Calculated properties

Calculations on gaseous Se(SiH3)Cl (name: chloro(silyl)selenium) with G0W0@ωB97X-D3(BJ)//ωB97X-D3(BJ) yield a binding energy of occupied level 1 counted down from the HOMO, degenerate levels counted once of 9.3 eV, a binding energy of occupied level 2 counted down from the HOMO, degenerate levels counted once of 10.9 eV, a binding energy of occupied level 3 counted down from the HOMO, degenerate levels counted once of 12.5 eV, a binding energy of occupied level 4 counted down from the HOMO, degenerate levels counted once of 12.8 eV, a binding energy of occupied level 5 counted down from the HOMO, degenerate levels counted once of 13.3 eV and a binding energy of occupied level 6 counted down from the HOMO, degenerate levels counted once of 13.5 eV.
Calculations on gaseous Ga(NHMe) (name: (methylamido)gallium) with G0W0@ωB97X-D3(BJ)//ωB97X-D3(BJ) yield a binding energy of occupied level 1 counted down from the HOMO, degenerate levels counted once of 8.7 eV.
With G0W0@ωB97X-D3(BJ)//ωB97X-D3(BJ), we obtain for gaseous ZrCl4(PMe3) (name: tetrachloro(trimethylphosphine)zirconium) (remark: not checked against measurements) a binding energy of occupied level 1 counted down from the HOMO, degenerate levels counted once of 9.7 eV, a binding energy of occupied level 2 counted down from the HOMO, degenerate levels counted once of 11.0 eV, a binding energy of occupied level 3 counted down from the HOMO, degenerate levels counted once of 11.5 eV, a binding energy of occupied level 4 counted down from the HOMO, degenerate levels counted once of 12.0 eV, a binding energy of occupied level 5 counted down from the HOMO, degenerate levels counted once of 12.3 eV and a binding energy of occupied level 6 counted down from the HOMO, degenerate levels counted once of 12.6 eV.
With G0W0@ωB97X-D3(BJ)//ωB97X-D3(BJ), we obtain for gaseous Hf(MeCp)(NMe2) (name: (dimethylamido)(methylcyclopentadienyl)hafnium) (remark: not checked against measurements; a ground state's spin is unsure; spin-contaminated) a binding energy of occupied level 1 counted down from the HOMO, degenerate levels counted once of 5.8 eV, a binding energy of occupied level 2 counted down from the HOMO, degenerate levels counted once of 8.0 eV, a binding energy of occupied level 3 counted down from the HOMO, degenerate levels counted once of 8.8 eV, a binding energy of occupied level 4 counted down from the HOMO, degenerate levels counted once of 9.1 eV, a binding energy of occupied level 5 counted down from the HOMO, degenerate levels counted once of 10.8 eV and a binding energy of occupied level 6 counted down from the HOMO, degenerate levels counted once of 12.6 eV.
Calculations on gaseous AlCl(OH)2 (name: chlorodihydroxoaluminium) with G0W0@ωB97X-D3(BJ)//ωB97X-D3(BJ) yield a binding energy of occupied level 1 counted down from the HOMO, degenerate levels counted once of 12.2 eV.
Calculations on gaseous Ta(NtBu)Cl (name: (tert-butylimido)chlorotantalum) with G0W0@ωB97X-D3(BJ)//ωB97X-D3(BJ) (remark: not checked against measurements; spin-contaminated) yield a binding energy of occupied level 1 counted down from the HOMO, degenerate levels counted once of 7.3 eV, a binding energy of occupied level 2 counted down from the HOMO, degenerate levels counted once of 9.8 eV, a binding energy of occupied level 3 counted down from the HOMO, degenerate levels counted once of 12.0 eV, a binding energy of occupied level 4 counted down from the HOMO, degenerate levels counted once of 12.1 eV, a binding energy of occupied level 5 counted down from the HOMO, degenerate levels counted once of 12.3 eV and a binding energy of occupied level 6 counted down from the HOMO, degenerate levels counted once of 12.7 eV.
Calculations on gaseous GaMe2(OEt) (name: ethoxodimethylgallium) with G0W0@ωB97X-D3(BJ)//ωB97X-D3(BJ) yield a binding energy of occupied level 1 counted down from the HOMO, degenerate levels counted once of 9.9 eV.